formula, system, method, remark, "O 1s binding energy shift in the initial-state approximation, relative to the O mean in the pristine film [eV]", initial-state oxygen 1s core-electron binding energy minus that of the same atom without the defect [eV]
amorphous InGaZnO4 with a low mass density of 5.53 g cm⁻³, "O atom (bonded to 1 In, 1 Ga and 2 Zn; 3.26 Å from the defect) at an O vacancy (charge 0; the missing O was bonded to 2 In, 1 Ga and 1 Zn; nearest metals Zn at 1.5 Å, Ga at 1.6 Å, In at 2.3 Å, In at 2.6 Å and Zn at 3.8 Å)", r2SCAN, not checked against measurements; a learned potential made the glass; with the core hole its sign may differ, 0.13, 0.08